Computed values

PET-MAD-S 1.6 (machine-learned potential) gives neutral Te on the Se site (Te_Se) (site 3 of 8) in ZrHf₄Se₈Te₂ [#156] (pure-element reservoirs, 45-atom supercell) (remark: doubtful: it includes the strain energy of another functional's geometry) an E_f of 0.8 eV.
TM gives a neutral missing Pd atom (v_Pd) in PdMgSrSi₂ [#119] (pure-element reservoirs, 25-atom supercell) (remark: doubtful: it includes the strain energy of another functional's geometry) an E_f of 2.2 eV.
r²SCAN+rVV10 gives a neutral Ag-on-Pt antisite (6-fold site) in Pt2AgSe3 [P-3m1] (36-atom cell, from the pure elements) (remark: doubtful: it includes the strain energy of another functional's geometry) an E_f of 1.0 eV.
DFT-HSE06 gives a neutral missing P atom (v_P) in BeGePAs [#24] (pure-element reservoirs, 64-atom supercell) (remark: doubtful: it includes the strain energy of another functional's geometry) an E_f of 3.0 eV.